[CrBr(H2O)5]²⁺(aq), octahedrally coordinated, quartet spin state; B3LYP-D4/C-PCM with no outer waters; bond distance between Cr and Br 2.448 Å; r_min(Cr–O_water) 2.004 Å; longest Cr–O(H2O) bond 2.041 Å